Simulation summary

BiInTe3 in #160 was studied in HSE06+D3, where its calculated band gap equals 0.55 eV.
Cu2MnSn in #225 (AFM ↑↑↓↓) was studied in LDA, where its calculated band gap equals 0.00 eV.
SnVF5 in #71 (AFM, alternating (001) planes) was studied in PBEsol, where its calculated band gap equals 0.00 eV.
anti-Ruddlesden–Popper Ca4Bi2O (applied [001]–[100] shear of +1.2%) was studied in DD-r²SCANH, where its calculated band gap equals 1.62 eV.
Within DD-r²SCANH, rock-salt SrO in Fm-3m (+2% biaxial strain in the (110) plane) is found to have a calculated band gap of 5.81 eV. When unstrained SrO (Fm-3m) is measured, the band gap is 5.8 eV.
ordered Hg0.75Zn0.25S in #215 (atomic ordering with P-42m symmetry) was studied in BEEF-vdW, where its calculated band gap equals 0.18 eV.
YSbSe3 in #9 was studied in HSEsol, where its calculated band gap equals 0.65 eV.
Zn3STe2 in #156 (uniaxial strain ε = +1% along [1-100]) was studied in HSEsol, where its calculated band gap equals 1.06 eV.
NiPd2Fe in #123 ((001) biaxial strain, ε∥ = +2%, ε⊥ = 0) was studied in HSE06, where its calculated band gap equals 0.00 eV.
tetragonal CaTiO3 (+2.4% [100] uniaxial strain, lateral dimensions fixed) was studied in HSE06, where its calculated band gap equals 3.69 eV. In experiments on unstrained CaTiO3 (Pnma), the band gap is 3.4 eV.
Within HSE06, ZnZrO3 in #161 (in the unit cell of ZnTiO3) is found to have a calculated band gap of 6.02 eV.
Ti2N2S in #36 was studied in HSE06, where its calculated band gap equals 2.19 eV.
Se in #166 (at 1.5 gigapascals) was studied in HSE06+D3(BJ), where its calculated band gap equals 0.00 eV. As measured, Se (P3121) at ambient pressure has a band gap of 1.79 eV.
CaHfN2 in #74 (atomic ordering with C2/m symmetry) was studied in HSE06 (remark: doubtful), where its calculated band gap equals 0.25 eV.
La2ScGaO6 in #12 was studied in HSE06, where its calculated band gap equals 5.58 eV.
Within HISS, Sr4Ag3Ga in Pmm2 (on the lattice of Sr4Zn3Ga) is found to have a calculated band gap of 0.00 eV.